Computed values

HSE06 gives Cl on O's site next to N on O's site in α-Al2O3 (space group R-3c) (charge +1, spin 1/2, about C1 symmetry, nucleus: Al with 5 O at 1.87 to 1.99 Å and 1 N at 1.93 Å, 1.93 Å from the atom with the most spin) a ²⁷Al quadrupolar coupling constant of -4.28 MHz, an EFG asymmetry parameter η of 0.54, a Voronoi spin population of the atom of 0.002 electrons, a PAW-sphere s spin population of the atom of -0.002 electrons, a site-projected net spin of p character (PAW sphere) of -0.003 electrons and an integrated d spin density inside the atomic PAW sphere of 0.001 electrons.
PBEsol on HSE06 geometries predicts that the lithium–carbon complex (LiAl–CN) in 2H-aluminum nitride (charge -2, spin 1/2, about C3v symmetry, nucleus: Al with 4 N at 1.87 to 1.90 Å, 4.25 Å from the atom with the most spin, mean of 6 alike) has a ²⁷Al quadrupolar coupling constant of 2.13 MHz and a Voronoi spin population of the atom of 0.003 electrons.